Simulation summary

[r2SCAN] PtAl2 (space group Fm-3m), Os on Pt's site, rich limits set by the pure elements or spontaneous vacancies, ignoring other compounds (remark: not checked against measurements): dissolution energy of Os from bulk Os (Pt-rich) = 2.26 eV, dissolution energy of Os from bulk Os (Al-rich) = -0.64 eV
[rev-vdW-DF2] cyclo[CCCHCHCH] adsorbate on the Al/Cu-terminated (001) surface of CuAl in its η2 phase (axis setting b < c < a) (remark: this method missed its lab check): energy of formation from CH4(g) and H2(g) = 5.67 eV
[B3LYP-D4/C-PCM] first transition state in the aqueous cleavage of the Si-C bond of SiF3-CH2NH2 (a cluster model of a low-k film, as made or after a plasma) by acid hydrolysis with H3O⁺, 3 further explicit waters, etchant at 1 mol/L, associative path; at this point: 2 Si-O bonds form: Si–C distance to the leaving group = 1.893 Å, absolute value of the imaginary frequency = 92 cm⁻¹
[RPBE on r2SCAN geometries] molybdenum monocarbide (space group P-6m2), In diffusion via vacancies, Mo-site substitutional–vacancy pair, vacancy also on the Mo site (remark: not checked against measurements; the host rearranges differently round the pair and the lone vacancy): E_b(solute–vacancy), with E_b > 0 for attraction = 0.99 eV
[binary-encounter-Bethe (BEB) theory on G0W0 levels//ωB97X-D3(BJ)] gaseous CrI, name: chromium monoiodide (remark: not checked against measurements): Maxwell-averaged electron ionisation rate coefficient ⟨σv⟩ at T_e = 2 eV = 1e-15 m³/s, Maxwell-averaged electron ionisation rate coefficient ⟨σv⟩ at T_e = 3 eV = 5.9e-15 m³/s, Maxwell-averaged electron ionisation rate coefficient ⟨σv⟩ at T_e = 5 eV = 2.7e-14 m³/s, Maxwell-averaged electron ionisation rate coefficient ⟨σv⟩ at T_e = 10 eV = 1e-13 m³/s
[r2SCAN+rVV10] the (100) surface of α-PbO2-type (Pbcn) TiO2, with water at a chemical potential of -1.0 eV from a free molecule's energy at 0 K, lowest termination found (remark: not checked against measurements): θ_H2O = 3.7 H2O per nm²
[rev-vdW-DF2] ring-closed CH2CH2CH2CH2CH2 adsorbed on the aluminum-terminated (10-11) face of Ni2Al3: longest C–C bond in the adsorbed species = 1.55 Å
[detailed balance with unit sticking on r2SCAN+rVV10//rev-vdW-DF2] CH3CH(CH3)CH3* on Al/Ru-terminated RuAl(110) (remark: the same calculation in rev-vdW-DF2 missed its lab check on binding energies; the slab's lower magnetic state isn't used): log10(k_des/s⁻¹) at 200 °C = 8.9, log10(k_des/s⁻¹) at 300 °C = 10.0, log10(k_des/s⁻¹) at 400 °C = 10.7
[optB88-vdW on rev-vdW-DF2 geometries] clean Rh(111), ordered monolayer of the phosphonic acid C6H2F5O3P (R-PO(OH)2 → RPO3H* + ½ H2, R = pentafluorophenyl), 2.68 × 10¹⁴ molecules/cm², 1 per cell (remark: not checked against measurements; noisy by about 0.05 eV): work function of the bare surface = 5.45 eV
[binary-encounter-Bethe (BEB) theory on G0W0 levels//ωB97X-D3(BJ)] gaseous ZnF(OH), name: fluoro(hydroxo)zinc (remark: not checked against measurements): Maxwell-averaged electron ionisation rate coefficient ⟨σv⟩ at T_e = 2 eV = 5e-17 m³/s, Maxwell-averaged electron ionisation rate coefficient ⟨σv⟩ at T_e = 3 eV = 5.7e-16 m³/s, Maxwell-averaged electron ionisation rate coefficient ⟨σv⟩ at T_e = 5 eV = 4.8e-15 m³/s, Maxwell-averaged electron ionisation rate coefficient ⟨σv⟩ at T_e = 10 eV = 3.1e-14 m³/s
[ωB97M-V//ωB97X-D3(BJ)] exchange reaction SiH2ClCH3(g) + Al(CH3)3(g) → SiH2(CH3)2(g) + Al(CH3)2Cl(g) (remark: not checked against measurements): activation enthalpy ΔH‡ at 298 K for the singlet pathway from isolated reactants = 71.6 kJ mol⁻¹
[r2SCAN] alpha-Al2O3 (space group R-3c), Pb on Al's site, in its lowest form at each charge (remark: not checked against measurements): relaxation volume for q = +1, E_F at the VBM = 13.0 Å³, Ω_rel for q = +1 with E_F at the conduction-band minimum = 21.0 Å³, biaxial strain coefficient of the formation energy ((001) plane, tensile strain positive) in charge state +1, Fermi energy at the valence-band maximum = -286 meV/%, strain sensitivity of the charged-state formation energy at the VBM, q = +1, uniaxial tensile stress along [100], signed per unit tensile strain = -101 meV/%
[LC-ωPBE-D3(BJ)/SMD//B3LYP-D4] reaction in water of the H2F3⁻ anion with the silicon nitride model compound Si(NHSiH3)2(NH2)-NH2 to break the Si–N bond, with 3 extra explicit water molecules and 1 M etchant, via an associative route (remark: this method missed its lab check; another path, with a much lower barrier, may be taken instead; a deeper minimum may come first, from which it would be higher; ωB97M-V's Si-N barriers are far below those from measured etch rates): Gibbs energy of activation at 25 °C taken as the largest increase from the reactants or any preceding minimum = 27.8 kJ mol⁻¹, log10 of the per-bond transition state theory rate in s⁻¹ at 25 °C in 1 M etchant = 7.9
[RPBE on r2SCAN geometries] diniobium nitride (space group P-31m), substitutional Ca impurity at the Nb site (remark: not checked against measurements): Ca impurity formation energy, referenced to bulk Ca and bulk Nb = 1.68 eV
[RPBE ΔSCF on r2SCAN+rVV10 geometries] clean Co(0001), N atom (bonded to N) of intact adsorbed N2, coverage = 1.19/nm2: E_B(N 1s) (E_F = 0, calibrated to one experimental line) = 398.70 eV
[RPBE] Cu6Sn5 (space group C2/c), η′-phase structure, axes b < c < a, β = 98°, in shear on (110) along [-110], other stresses relaxed: shear stress (true) at 1.4% applied shear strain = 0.44 GPa, shear stress (true) at 3.5% applied shear strain = 1.08 GPa, shear stress (true) at 7% applied shear strain = 2.14 GPa, shear stress (true) at 10.5% applied shear strain = 3.13 GPa, shear stress (true) at 14% applied shear strain = 3.92 GPa, shear stress (true) at 17.5% applied shear strain = 4.46 GPa
[r2SCAN+rVV10] F-terminated Ge(111) with one F per top-layer Ge atom, etch step (*Ge)3GeF + H2O(g) + H2O(g) → (*Ge)3Ge(OH) + HF(g) + H2O(g) (H2O replacing F, with a second H2O as the proton's relay), 1.25 nm² slab cell: germanium-oxygen distance in the transition-state geometry, for the bond that forms = 1.83 Å, oxygen-hydrogen distance in the transition-state geometry, for the bond that forms = 1.02 Å, fluorine-hydrogen distance in the transition-state geometry, for the bond that forms = 1.32 Å, O–H distance at the saddle point, shorter of two bonds broken by the reaction = 1.08 Å, O-H interatomic distance at the saddle point, longer of two bonds the reaction breaks = 1.59 Å, germanium-fluorine distance in the transition-state geometry, for the bond that breaks = 2.17 Å
[r2SCAN+rVV10] Mo_Si near the interface of monolayer MoS2 capped with amorphous SiO2, 4.2 Å into the amorphous SiO2 from interface 2, at a site bonded to 4 O, Fermi level at the VBM of monolayer MoS2, against bcc Mo and Si (remark: one site in one model; not checked against measurements): formation energy (q = +1) = 4.28 eV, formation energy (q = 0) = 4.78 eV
[rev-vdW-DF2] dissociation of adsorbed SiH3CH3 into adsorbed CH3 and SiH3 on Si-terminated NbSi2(10-12) with 6.5 preadsorbed Br atoms per nm², slab cell with a surface area of 1.53 nm² (remark: the surface itself rearranges; the layer rearranges into a higher form than its reference, and a lower one may exist): d(C–Si) at the transition state for the bond being cleaved = 2.11 Å, magnitude of the imaginary frequency at the transition state in the rigid-slab approximation = 222 cm⁻¹, q_ads(TS), net Bader charge = -0.50 e, zero-point energy correction to the forward activation energy = -0.08 eV
[r2SCAN-D4//ωB97X-D3(BJ)] gas-phase dissociative ionization e⁻ + V(NMe2)4 → V(NMe2)3 + NMe2⁺ (rearranged) + 2 e⁻ (remark: not checked against measurements): thermochemical threshold at 0 K = 9.02 eV
[PBEsol on HSE06 geometries] β-gallium oxide, substitutional W impurity at the Ga site, charge 0, spin 3/2, on the Ga site with 6 O at a mean 2.00 Å, about Cs symmetry, nucleus: Ga with 6 O at 1.92 to 2.08 Å, 3.1 Å from the atom with the most spin, mean of 2 alike: e²qQ/h for ⁶⁹Ga = -6.74 MHz, Voronoi spin population of the atom = 0.018 electrons
[r2SCAN+rVV10//rev-vdW-DF2] the reaction Ru(Me-amd)2(CO)2(g) + 1/3 O3(g) → Ru(s) + 2 CH3NC(CH3)NCH2(g) + 2 CO(g) + H2O(g), Me-amd: N,N'-dimethylacetamidinate (remark: this method missed its lab check, putting depositions too far uphill): reaction energy (electronic) = 1.97 eV, reaction free energy at 200 °C with each gas at 1 bar = -0.98 eV, reaction free energy at 300 °C with each gas at 1 bar = -1.53 eV, reaction free energy at 400 °C with each gas at 1 bar = -2.08 eV
[ωB97X-D3(BJ)] gas-phase ligand exchange MgCp2 + AlCl3 → MgCpCl + AlCpCl2: length of the reacting Mg–C bond in the first reactant = 2.32 Å, MBO(Mg–C) for the reacting bond in the first reactant = 1.33, Mg Hirshfeld charge (first reactant) = 0.49 e, length of the reacting Al–Cl bond in the second reactant = 2.07 Å, Mayer bond order (MBO) of the reactive Al–Cl bond in the second reactant = 1.27, Hirshfeld (stockholder) charge of aluminum in the second reactant = 0.54 e
[ωB97M-V/C-PCM//B3LYP-D4] aqueous etch step in which water breaks the Si-H bond of Si(SiH3)2F-H (cluster model for silicon) with the aid of H3PO4, with 3 extra explicit water molecules and 1 M etchant, via an associative route (remark: this method missed its lab check): ΔG of the reactant complex vs. separated reactants (25 °C) = 14.3 kJ mol⁻¹, G_rel of the 1st TS (forming Si–O bond, 25 °C, zero at separated reactants) = 91.0 kJ mol⁻¹, G(first intermediate, adduct) − G(separated reactants) at 25 °C = 65.8 kJ mol⁻¹, second-intermediate free energy referenced to the free reactants (adduct, 25 °C) = 73.9 kJ mol⁻¹, Gibbs free energy of TS3 relative to the free reactants at 25 °C (Si–H breaks and H transfer) = 90.6 kJ mol⁻¹, Gibbs free energy of the product complex relative to the separated reactants at 25 °C = -46.3 kJ mol⁻¹